First-principles data

Calculations on the reaction O-H* + HfCp(OMe)3 → O-Hf(C5H5)(OMe)2* + MeOH (HfCp(OMe)3 = (cyclopentadienyl)trimethoxohafnium) at a full inhibitor layer of acetic acid (bound by AcOH + OH* → C2H3O2* + H2O; 3.4 per nm²) on amorphous SiO₂ surface bearing 4.1 OH groups per nm² (1.45 nm² slab cell, gas phase at 10 Pa) with transition-state theory on r²SCAN+rVV10 (remark: not checked against measurements; one patch of a glass that a learned potential made; the slab has a lower form; with estimated vibrations) yield a log10 of the net rate per site in s⁻¹, ignoring competing reactions (150 °C) of -1.7, a log10 of the net rate per site in s⁻¹, ignoring competing reactions (250 °C) of -2.5 and a log10 of the net rate per site in s⁻¹, ignoring competing reactions (350 °C) of -3.1.
Calculations on the reaction Hf(NMe2)4 → C8H23HfN4* + H* (by C-H scission; Hf(NMe2)4 = tetrakis(dimethylamido)hafnium) at a full inhibitor layer of isopropanol (bound by iPrOH → C3H7O* + ½ H2; 3.8 per nm²), less one molecule per cell, on bare ruthenium(0001) (1.57 nm² slab cell, gas phase at 10 Pa) with transition-state theory on r²SCAN+rVV10 (remark: not checked against measurements; assumes that the H is carried off; no path to this product was searched; the inhibitors move aside, over an unknown barrier; with estimated vibrations) yield a log10 of the net rate per site in s⁻¹, ignoring competing reactions (150 °C) of 0.4, a log10 of the net rate per site in s⁻¹, ignoring competing reactions (250 °C) of -1.0 and a log10 of the net rate per site in s⁻¹, ignoring competing reactions (350 °C) of -1.9.
With transition-state theory on optB88-vdW//r²SCAN+rVV10, we obtain for the reaction N-H* + Hf(OiPr)4 → N-Hf(OiPr)3* + iPrOH (Hf(OiPr)4 = tetraisopropoxohafnium) on β-Si₃N₄(0001) with 6.0 OH/nm² and 6.0 NH/nm² (1.50 nm² slab cell, gas phase at 10 Pa) (remark: r2SCAN+rVV10 missed its lab check on sticking probabilities; a lower path may exist; the slab has a lower form; with estimated vibrations) a log10 of the net rate per site in s⁻¹, ignoring competing reactions (150 °C) of -0.8, a log10 of the net rate per site in s⁻¹, ignoring competing reactions (250 °C) of 1.2, a log10 of the net rate per site in s⁻¹, ignoring competing reactions (350 °C) of 0.3 and a log10 of the net rate per site in s⁻¹, ignoring competing reactions (450 °C) of -0.4.
Calculations on the reaction Mo(PhEt)2 → C16H19Mo* + H* (by C-H scission; Mo(PhEt)2 = bis(ethylbenzene)molybdenum) at a full inhibitor layer of acetylacetone (enol) (bound by Hacac → C5H7O2* + ½ H2; 3.3 per nm²), less one molecule per cell, on bare molybdenum(110) (1.54 nm² slab cell, gas phase at 10 Pa) with transition-state theory on rev-vdW-DF2//r²SCAN+rVV10 (remark: not checked against measurements; assumes that the H is carried off; with estimated vibrations) yield a log10 of the net rate per site in s⁻¹, ignoring competing reactions (150 °C) of -0.9, a log10 of the net rate per site in s⁻¹, ignoring competing reactions (250 °C) of -1.2 and a log10 of the net rate per site in s⁻¹, ignoring competing reactions (350 °C) of -1.3.
Calculations on the reaction Mo(CO)6 → Mo(CO)5* + CO* at a full inhibitor layer of butyl(dimethylamino)dimethylsilane (bound by SiMe2(nBu)(NMe2) → SiC8H20N* + ½ H2; 2.0 per nm²), less one molecule per cell, on bare tungsten(110) (1.48 nm² slab cell, gas phase at 10 Pa) with transition-state theory on optB88-vdW//r²SCAN+rVV10 (remark: not checked against measurements; from a constrained structure, not a true saddle; its electronic state is in doubt; with estimated vibrations) yield a log10 of the net rate per site in s⁻¹, ignoring competing reactions (150 °C) of 4.2, a log10 of the net rate per site in s⁻¹, ignoring competing reactions (250 °C) of 4.2 and a log10 of the net rate per site in s⁻¹, ignoring competing reactions (350 °C) of 4.1.
Calculations on the reaction O-H* + AsH3 → O-AsH2* + H2 on amorphous Al₂O₃ surface bearing 7.2 OH groups per nm² (1.11 nm² slab cell, gas phase at 10 Pa) with transition-state theory on rev-vdW-DF2//r²SCAN+rVV10 (remark: this method missed its lab check on sticking probabilities; a lower path may exist; a product has no bond to the surface, and might desorb; includes a surface proton's move; one patch of a glass that a learned potential made; the slab has a lower form) yield a log10 of the net rate per site in s⁻¹, ignoring competing reactions (150 °C) of -16.5, a log10 of the net rate per site in s⁻¹, ignoring competing reactions (250 °C) of -13.3, a log10 of the net rate per site in s⁻¹, ignoring competing reactions (350 °C) of -11.1 and a log10 of the net rate per site in s⁻¹, ignoring competing reactions (450 °C) of -9.5.
With transition-state theory on ωB97M-V//r²SCAN+rVV10, we obtain for the reaction O-H* + Hf(MeCp)2Me(OMe) → O-Hf(MeCp)2(OMe)* + CH4 (Hf(MeCp)2Me(OMe) = methoxo(methyl)bis(methylcyclopentadienyl)hafnium) on amorphous HfO₂ surface bearing 6.7 OH groups per nm² (1.19 nm² slab cell, gas phase at 10 Pa) (remark: r2SCAN+rVV10 missed its lab check on sticking probabilities; a lower path may exist; one patch of a glass that a learned potential made; with estimated vibrations) a log10 of the net rate per site in s⁻¹, ignoring competing reactions (150 °C) of -2.2, a log10 of the net rate per site in s⁻¹, ignoring competing reactions (250 °C) of -0.2, a log10 of the net rate per site in s⁻¹, ignoring competing reactions (350 °C) of -0.7 and a log10 of the net rate per site in s⁻¹, ignoring competing reactions (450 °C) of -1.3.